First-principles data

Formula, Case, Theory, Remark, Result
gas-phase dissociative ionization e⁻ + SnMe2(CF3) → SnMe(CF3)⁺ + CH3 + 2 e⁻, -, r2SCAN-D4//ωB97X-D3(BJ), not checked against measurements, thermochemical threshold Eth(0 K) 9.91 eV
amorphous SiCN:H with a hydrogen content of 39 at.% (simulation cell Si36N22C28H54), "reaction Si-H + H2O → Si-OH + H2 of one molecule with one Si-H bond, at one 1.5 Å Si–H bond selected for a low transition-state energy, attacked Si coordinated by 1 H, 1 N and 2 C, leaving H by 1 Si", transition-state theory on r2SCAN+rVV10, not checked against measurements; the glass is a bond-switching model; may be several orders of magnitude too high; no tunnelling or back reaction, "log10 of the rate constant in s⁻¹ from the pre-reaction complex at 25 °C -14.6; log10 per-bond rate (s⁻¹, equilibrated with 1 bar of gas, 25 °C) -14.6"